Zn7Ni8CrO16 (space group C2/m, no. 12) was studied in hybrid DFT (HSE06), where its largest atomic moment equals 3.14 μB, its magnetisation equals 0.00 T and its lead of parallel spins over the best other order equals -12 meV per magnetic atom.

In the lab, CsTmCdTe3 (Cmcm) shows a band gap of 2.01 eV (orthorhombic). CsTmCdTe3 (space group Cmcm, no. 63) was studied in an optimally tuned hybrid (remark: 4f levels left out), where its calculated band gap equals 2.76 eV.

Within DFT (r2SCAN), the (10-11) surface of Mn3CoSi4 (space group R3) is found to have a surface energy of 1.81 J/m².

Within DFT (r2SCAN), B2 cesium auride is found to have an energy of formation of -0.37 eV per atom.